DFT results

Formula & Space group & Case & Theory & Band gap by G0W0 from HSE06 [eV] & Least direct gap within one spin by G0W0 from HSE06 [eV] & Splitting of the conduction edge between the spins by G0W0 from HSE06 [eV] & Splitting of the valence edge between the spins by G0W0 from HSE06 [eV] & experiment \\
\hline
rock-salt NiO & - & start: HSE06 & G0W0@HSE06 & 5.00 & 5.38 & 0.00 & 0.00 & band gap 4.0 eV (NaCl type) \\
MnAl$_{3}$Sb$_{3}$Se & #160 & start: HSE06 & G0W0@HSE06 & 2.07 & 2.12 & 0.00 & 0.00 & - \\